DFT results

the (1 1 0) Cu7Al3 surface (C2/m, #12) (3.6 Å film) was studied in HSE06 (remark: doubtful: it includes the strain energy of another functional's geometry), where its surface energy equals 1.43 J/m².